Simulation summary

Within harmonic transition-state theory on r²SCAN+rVV10//rev-vdW-DF2, the reaction Ir(C2H4)2(acac)* → Ir(C2H4)(acac)* + C2H4* on Ir(211) precovered with 7.7 O per nm² (1.82 nm² cell, acac: acetylacetonate) (remark: the same calculation in rev-vdW-DF2 missed its lab check on clean surfaces' barriers; DFT didn't follow the whole path; may be too fast, as any rise to the separated fragments isn't counted) is found to have a log10 of the forward rate constant in s⁻¹ (200 °C) of 3.7, a log10 of the forward rate constant in s⁻¹ (300 °C) of 5.3, a log10 of the forward rate constant in s⁻¹ (400 °C) of 6.4 and a log10 of the reaction probability per collision from the gas (300 °C, if the layer doesn't block it) of 0.0. Within a mean-field microkinetic model on r²SCAN+rVV10//rev-vdW-DF2 (worse than guessing on published processes), thermal ALD of Co on Co(0001) from CoCp(CO)2, then H2O2 (doses: 10 Pa for 2 s then 100 Pa for 10 s, with 5 s purges) (remark: this model missed its lab check; the model has no sink for the precursor's carbon, so any that stays limits growth; self-limited growth, with solid C favoured) is found to have a net Co growth per cycle (300 °C) of 4.1 atoms/nm².